Calculated properties

Task: estimate the r2SCAN result for Ra2Ge in Fm-3m.
Answer: modulus of elasticity in shear 11 GPa and Young's modulus 28 GPa

Task: estimate the r2SCAN result for ScPdZn in Pnma.
Answer: modulus of elasticity in shear 34 GPa and Young's modulus 93 GPa

Task: estimate the r²SCAN+U result for Mg2CrO4 in Fd-3m.
Answer: modulus of elasticity in shear 93 GPa and Young's modulus 237 GPa

Q: What does r²SCAN+rVV10 give for AgAl5Te8 in P-42m?
A: The modulus of elasticity in shear is 18 GPa and the Young's modulus is 46 GPa.